{"compound": "La2ZnRhO6", "space_group": "P21/c", "system": "(010) surface, 5.7 Å film", "method": "PBEsol", "average DOS within approximately ±0.2 eV of the Fermi level [states/eV per atom]": 0.506, "spin polarization P close to the Fermi level [%]": -79.29, "maximum atom-resolved spin moment [μ_B]": 0.445}
{"compound": "rhombohedral Bi₃GaAg₃S₈", "space_group": "R3̄m", "system": "neutral native gallium interstitial, 30-atom supercell", "method": "r2SCAN", "maximum displacement of a host atom from its unrelaxed position [Å]": 3.787}
{"compound": "CsRbLiSb", "space_group": "P21/m", "method": "r2SCAN", "volume per atom [A^3/atom]": 41.4}
{"compound": "monoclinic Mg₂Ge₃O₈", "space_group": "C2/m", "method": "r2SCAN", "formation energy [eV per atom]": -2.24}